Calculated properties

DFT (PBEsol) run on Mn2SSe (11-20) surface (P3m1, No. 156), d_slab = 6.0 Å (remark: not the ground state; doubtful) finished: average DOS within approximately ±0.2 eV of the Fermi level = 0.340 states/eV per atom, spin polarization P close to the Fermi level = 54.52 %
DFT (PBE) run on ZnAg2 (I4/mmm, No. 139), In-for-Zn substitution (InZn), 1 out of 9 finished: a = 2.974 angstrom, unit-cell edge length c = 11.58 angstrom, avg. dopant–NN distance (12 neighbors) = 2.910 angstrom, relative change in mean atomic volume = 2.009 %
PBE+D2 run on InB5N6 (Cm), C substituting for N (site 4 of 4), 16.7% C finished: total magnetization of the cell = 1 Bohr magnetons, highest spin moment of any atom = 0.275 Bohr magnetons
DFT (PBE) run on GeSiO4 (001) surface (P2_1/c, No. 14), d_slab = 7.1 Å finished: computed Eg^dir = 2.983 eV
DFT (PBE) run on MgZn3S4 (P-43m) finished: static relative permittivity = 8.7
DFT-LDA run on BiMn (11-20) surface (P6_3/mmc, No. 194), d_slab = 8.4 Å (remark: doubtful: it includes the strain energy of another functional's geometry) finished: E_surf = 1.04 J m⁻²
DFT (PBE) run on SnSi5 (Amm2, No. 38) finished: enthalpy of formation = 0.10 eV/atom
DFT (PBEsol) run on Pb2TiNbO6 (P4/mmm), neutral Ti-on-Pb antisite, 30-atom cell, from the pure elements finished: E_f = -1.14 eV
DFT (PBEsol) run on LaSiGeTaO8 (I-4m2), (100) surface, 3.5 Å film finished: electron affinity (EA) = 4.75 eV
DFT-LDA run on PtPBr (P3m1, No. 156), atomically thin sheet, N = 3 layers (remark: doubtful) finished: ionization energy = 5.30 eV
r2SCAN meta-GGA run on WSeTe, Cl-for-Se substitution (ClSe) in a sheet, 1 out of 12 (remark: doubtful) finished: substitutional energy = 1.02 eV
DFT (PBE) run on tetragonal WSi2 (I4/mmm), under +2% of biaxial strain in the (001) plane finished: average DOS within approximately ±0.4 eV of the Fermi level = 0.134 states/eV per atom
PET-OMAD-S (machine-learned potential) run on Sc2BiSbSe2Te4, atomically thin sheet finished: alloy formation energy referenced to the corresponding BiSb3Se2Te4 and BiSc3Se2Te4 sheets = 4.665 meV/atom
DFT (PBEsol) run on ZrTi5N6 (C2/m) finished: computed band gap = 0.00 eV
optB86b-vdW run on 2H-WTe2 finished: computed Eg^dir = 1.012 eV
HSE06 hybrid DFT run on ScGaIn2O6 (R3) (remark: doubtful: it includes the strain energy of another functional's geometry) finished: energy of mixing ΔE_mix (reference states: ScInO3 and GaInO3, both in space group R3c) = 4.469 meV/atom